## Na6MgS4 (space group P63mc), N on S's site, site 2b at 1/3 2/3 0.06, in the growth that favours it most
r2SCAN with HSE06 band edges results
midgap formation energy: 3.07 eV

## Sn2SrZn2 (space group P2_1/m, No. 11), (001) surface, terminated by half a plane of Sr over Sn
r2SCAN results
work function Φ: 3.05 eV